{"formula": "single Sr atom on freestanding 1H-phase MoSe2 monolayer with two Se vacancies on opposite faces at nearest sites", "case": "at its adsorption site", "xc": "r2SCAN+rVV10", "Bader partial charge of strontium [e]": 1.50, "Hirshfeld spin population of Sr, N↑ − N↓ [μ_B]": 0.00, "total spin moment of the cell [μ_B]": 0.0, "closest Sr–Se distance [Å]": 3.28, "closest Sr–Mo distance [Å]": 3.30}
{"formula": "one Sr atom on free-standing monolayer h-BN with a 21.8° tilt boundary of pentagons and heptagons, with N-N bonds", "case": "where it lands from below", "xc": "r2SCAN+rVV10", "Bader partial charge of strontium [e]": 1.53, "Hirshfeld spin population of Sr, N↑ − N↓ [μ_B]": 0.00, "total spin moment of the cell [μ_B]": 0.0, "closest Sr–N distance [Å]": 2.26, "closest Sr–B distance [Å]": 2.87}